First-principles data

amorphous InGaZnO4, Zn atom (bonded to 4 O; 2.70 Å from the defect) at interstitial H (charge -1; as H on metal; nearest metals Zn at 1.7 Å, In at 1.9 Å, Zn at 2.7 Å, In at 2.9 Å and Ga at 3.3 Å) by r2SCAN (remark: not checked against measurements; a learned potential made the glass; usually not the lowest form at this charge; includes a lasting rearrangement of the glass; without the cell's charged background, about 0.2 eV higher per unit of positive charge; with the core hole its sign may differ) → initial-state contribution to the Zn 1s binding energy shift from the average over Zn atoms in the defect-free film 0.31 eV, initial-state chemical shift of the Zn 1s XPS binding energy from the same atom's defect-free value -0.15 eV